H interstitial in amorphous In-Ga-Zn-O (In:Ga:Zn = 10:1:1) was studied in HSE06 (remark: a learned potential made the glass; not checked against measurements), where its standard deviation over sites of the lowest single-hop barrier (charge +1, the proton moves to another O) equals 0.25 eV.

interstitial H in amorphous Ga-Zn-O with an Ga/Zn atomic ratio of 1/1 was studied in DD-PBE0 (remark: a learned potential made the glass; not checked against measurements; in r2SCAN it would probably ionise first at some sites), where its standard deviation over sites of the lowest single-hop barrier (charge -1, H moves among the metals) equals 0.44 eV.

an O vacancy holding two H in amorphous In-Ga-Zn oxide (In:Ga:Zn = 3:1:2) was studied in HSE06 (relaxed in HSE06) (remark: a learned potential made the glass; not checked against measurements; in r2SCAN it would probably ionise first at some sites; a larger cell would probably lower r2SCAN's barrier at some sites), where its standard deviation over sites of the lowest single-hop barrier (charge 0, from two H on metals to one H on metal and a hydroxyl) equals 0.27 eV.

Within DD-PBE0, an O vacancy holding two H in amorphous In-Ga-Zn oxide (In:Ga:Zn = 2:1:3) (remark: a learned potential made the glass; not checked against measurements; a larger cell would probably lower r2SCAN's barrier at some sites) is found to have a standard deviation over sites of the lowest single-hop barrier (charge 0, from two H on metals to one H on metal and a hydroxyl) of 0.36 eV.

Within HISS, H interstitial in amorphous In-Ga-Zn-O (In:Ga:Zn = 1:1:2) (remark: a learned potential made the glass; not checked against measurements; only 11 of 32 sites gave a value; in r2SCAN it would probably ionise first at some sites; a larger cell would probably lower r2SCAN's barrier at most sites) is found to have a standard deviation over sites of the lowest single-hop barrier (charge -1, from H on metal to a hydroxyl) of 0.36 eV.

Within HISS, an O vacancy filled by one H in amorphous In-Sn-Zn oxide, In:Sn:Zn atomic ratio 3:1:2 (remark: a learned potential made the glass; not checked against measurements; in r2SCAN it would probably ionise first at some sites) is found to have a standard deviation over sites of the lowest single-hop barrier (charge +1, from H on metal to a hydroxyl) of 0.62 eV and a standard deviation over sites of the lowest single-hop barrier (charge +1, H moves among the metals) of 0.80 eV.

Within HSE06 (relaxed in HSE06), an O vacancy holding two H in amorphous In-Zn oxide (In:Zn = 1:5) (remark: a learned potential made the glass; not checked against measurements; a larger cell would probably lower r2SCAN's barrier at most sites) is found to have a standard deviation over sites of the lowest single-hop barrier (charge 0, from two H on metals to one H on metal and a hydroxyl) of 0.36 eV.

Within DD-PBE0, O vacancy in a-InGaZnO4 (remark: a learned potential made the glass; not checked against measurements; in r2SCAN it would probably ionise first at most sites; a larger cell would probably lower r2SCAN's barrier at most sites) is found to have a standard deviation over sites of the lowest single-hop barrier (charge 0, the vacancy moves) of 0.62 eV.